DFT results

crystal  case  theory  remark  result
β-Si3N4  Sb substituting for N, charge -2, on the N site with 3 Si at 1.73 to 1.74 Å  r²SCAN  such values missed their lab check  initial-state N 1s binding-energy shift from the perfect crystal (one atom 3.4 Å from the defect's centre, the 2nd highest in value of 3 sorts there) -0.71 eV; initial-state N 1s binding-energy shift from the perfect crystal (one atom 3.4 Å from the defect's centre, the highest in value of 3 sorts there) -0.44 eV; initial-state N 1s binding-energy shift from the perfect crystal (one atom 3.5 Å from the defect's centre, the lower in value of 2 sorts there) -0.83 eV; initial-state N 1s binding-energy shift from the perfect crystal (one atom 3.5 Å from the defect's centre, the higher in value of 2 sorts there) -0.60 eV
anatase-phase TiO2 with 2 Er substituted for Ti and 1 O atom removed in a cell of 12 formula units  lowest arrangement found, stress-free, space group P1, the ideal anatase cell's axes a ≤ b  PBEsol  not checked against measurements; the cell is polar, so this may be a frozen ferroelectric's response; includes local shifts around the defects  ionic polarization from formal charges 1.9 μC/cm²